| formula | space group | functional | remark | elastic Debye temperature θD [K] |
|---|---|---|---|---|
| MnCo₃Ni₆ | P2₁/m, monoclinic | PET-OMat-S (machine-learned potential) | - | 470.1 |
| Pb₂CdTe₃ | Immm, orthorhombic | DFT (PBEsol) | - | 172.7 |
| AgPSe | Pnma, orthorhombic | DFT (PBEsol) | - | 206.6 |
| LaAuIn3 | Fmm2 | DFT (PBEsol) | - | 208.3 |
| BaMg5Ga2 | Immm | DFT (PBEsol) | - | 313.1 |
| Co3IrAl4 | Pmmm | DFT (PBEsol) | - | 552.0 |
| Mg₂SeS | P4̄m2, tetragonal | hybrid DFT (HSE06) | - | 306.7 |
| In4GaP3As2 | Imm2 | PET-OMAD-S (machine-learned potential) | - | 272.7 |
| Li₂TlMnBr₆ | P1̄, triclinic | DFT (PBEsol) | - | 143.8 |
| La4CoSb2 | Cmmm | SevenNet-0 (machine-learned potential) | doubtful: it relaxed to a cell whose proportions differ from the given one's by over 8% | 147.6 |
| TiNb₃NiCu₃ | Pmm2, orthorhombic | SevenNet-0 (machine-learned potential) | doubtful: it relaxed to a cell whose proportions differ from the given one's by over 8% | 249.9 |
| Cs3Rb2AuBiSb | R3m | DFT (r2SCAN) | - | 106.9 |